DFT results

RbNb(AsO4)2 (space group C2/m, monoclinic) was studied in r2SCAN, where its electron density-of-states effective mass equals 2.0 mₑ, its effective conduction band density of states (300 K) equals 7.1e+19 cm^-3, its E_CB2 − E_CB1 equals 0.55 eV, its mh equals 4.9 mₑ, its valence band DOS mass equals 6.4 mₑ and its hole effective density of states (Nv) at 300 K equals 4.1e+20 cm^-3. BaRuO4Br (space group C2/m) was studied in r2SCAN, where its average electron effective mass equals 26.00 mₑ. SrPdSi2 (space group Cmcm, orthorhombic) was studied in r2SCAN, where its wavelength of the reflectance dip equals 460 nm and its dip reflectivity R_dip equals 34 %. Within r2SCAN+rVV10, KPb4S5 (space group C2/m, monoclinic) is found to have a shortest Pb–S distance of 2.84 Å and a shortest K–S distance of 3.07 Å. SrPdPt2Ga2 (space group P-3m1) was studied in r2SCAN, where its spectral reflectance R(λ) at 450 nm equals 56 %, its spectral reflectance R(λ) at 550 nm equals 55 %, its spectral reflectance R(λ) at 633 nm equals 54 % and its spectral reflectance R(λ) at 650 nm equals 57 %. Within r2SCAN, Au2SnSb (space group Pmmm, orthorhombic) is found to have an ε′(633 nm) of -25 and an ε2 at 633 nm of 26. Within HSE06, RaMg2H6 (space group P4/mmm) is found to have a computed energy band gap of 3.26 eV. Within r2SCAN + spin-orbit coupling, Na2Zn2O3 (space group P21/c, monoclinic) is found to have a valence-band spin splitting of 0.00 meV, a spin-splitting coefficient αVB of 0.00 eV Å, a conduction-band spin splitting Δc of 0.00 meV and a conduction band spin splitting parameter αc of 0.00 eV Å. Within r2SCAN, Dy2CdGe2 (space group P4/mbm) is found to have a DOS at the Fermi level of 0.28 per eV per atom. Within HSE06, Bi2ZnCrO6 (space group P1, triclinic) is found to have a computed energy band gap of 1.90 eV. Within HSE06, HgPtAsO6 (space group P-31c, trigonal) is found to have a max abs(m) in Pt atomic spheres of 0.25 μB and a max abs(m) in O atomic spheres of 0.11 μB. Ti4GeC2Bi (space group P-6m2) was studied in r2SCAN, where its shortest Ti–C distance equals 2.13 Å, its shortest Ti–Ge distance equals 2.75 Å and its shortest Ti–Bi distance equals 3.01 Å. Within r2SCAN, VNi4Zn3 (space group P4/mmm) is found to have a bare intraband plasma frequency ħω_p of 5.01 eV, a lowest unscreened intraband plasma energy over electric-field directions of 4.89 eV, a ħω of the lowest plasmon of 13.57 eV, a quasi-static Q_LSPR (−ε1/ε2) at 633 nm of 0.35, a percentage of solar radiation absorbed by an opaque slab of 36 % and a T_vis of a 10 nm film of 24 %. FeH10C8O12 (space group P-1) was studied in HSE06, where its max abs(m) in Fe atomic spheres equals 3.50 μB. Within r2SCAN+rVV10, Y2OBr3 (space group C2/m, monoclinic) is found to have a ΔEf of -2.59 eV/atom. Na2CaZrSi2O7F2 (space group P21/c, monoclinic) was studied in r2SCAN, where its EFG tensor eigenvalue Vzz for Ca equals -6.32 ×10²¹ V/m², its (Vxx − Vyy)/Vzz at the Ca site equals 0.50, its absolute value of eQV_zz/h at the calcium nucleus equals 6.24 MHz, its highest NQR transition frequency for Ca equals 1.30 MHz, its EFG tensor eigenvalue Vzz for Zr equals 4.45 ×10²¹ V/m² and its (Vxx − Vyy)/Vzz at the Zr site equals 0.90.